Computed values

beta-Y2Si2O7 [C2/m], Au substituting for Si, 1 in 6 / GGA-PBEsol / energy of substitution: 11.5 eV
Ca₂Pt₂In₃Sn [Cm], substitutional zirconium on the calcium site (next to 8 In, 3 Pt and 2 Sn), 1 in every 8 substituted / PET-OMAD-S (machine-learned potential) / energy of substitution: 1.0 eV
Ti₃Mn₂ [P4/mmm], substitutional cadmium on the manganese site (site 1 of 2), 1 in every 16 substituted / GGA-PBEsol / energy of substitution: 1.1 eV
BaPdCl₄ [Pbcn], substitutional antimony on the palladium site, 1 in every 4 substituted / PET-OMat-S+D3(BJ) (machine-learned potential) / energy of substitution: -0.5 eV
wurtzite-stannite Cu2CdGeS4 [Pmn21], As substituting for S (site 2 of 3), 1 in 16 / MACE-MPA-0 (machine-learned potential) / energy of substitution: 1.1 eV
Zr₂Fe₂In [P4/mbm], substitutional tantalum on the zirconium site, 1 in every 12 substituted / LDA (remark: doubtful: it includes the strain energy of another functional's geometry) / energy of substitution: 0.7 eV
C11b molybdenum digermanide, substitutional platinum on the germanium site, 1 in every 18 substituted / rVV10 (remark: doubtful: it includes the strain energy of another functional's geometry) / energy of substitution: 0.8 eV
corundum-type vanadium trioxide [R3̄c], substitutional hafnium on the vanadium site, 1 in every 16 substituted / r²SCAN+rVV10 / energy of substitution: -2.3 eV
Nb₅Te₄ [I4/m], substitutional boron on the tellurium site, 1 in every 12 substituted / r²SCAN / energy of substitution: 1.2 eV
Ni₆SiSb [P4/mmm], substitutional tin on the silicon site, 1 in every 4 substituted / SevenNet-l3i5 (machine-learned potential) / energy of substitution: 1.3 eV
Pb3CdSSe3 [P1], Cu substituting for Cd, 1 in 4 / rev-vdW-DF2 (remark: doubtful: it includes the strain energy of another functional's geometry) / energy of substitution: 1.7 eV
thallium pentaphosphide (TlP₅) [Pmc2₁], substitutional silicon on the phosphorus site (site 4 of 8), 1 in every 20 substituted / HSE (remark: doubtful: it includes the strain energy of another functional's geometry) / energy of substitution: 1.2 eV